Crystal, Case, Method, Remark, Result
two-atom system of uncharged S and Pb in free space, "lowest electronic state found, unrestricted calculation", scalar-relativistic r2SCAN, -, net number of unpaired spins (1.3 Å apart) 0.00; net number of unpaired spins (1.4 Å apart) 0.00; net number of unpaired spins (1.5 Å apart) 0.00; net number of unpaired spins (1.6 Å apart) 0.00; net number of unpaired spins (1.8 Å apart) 0.00; net number of unpaired spins (2 Å apart) 0.00
two-atom system of uncharged Sb and Os in free space, "lowest electronic state found, unrestricted calculation", scalar-relativistic r2SCAN, "spin-contaminated, so the true ground state's may differ", net number of unpaired spins (0.45 Å apart) 1; net number of unpaired spins (0.5 Å apart) 1; net number of unpaired spins (2.2 Å apart) 1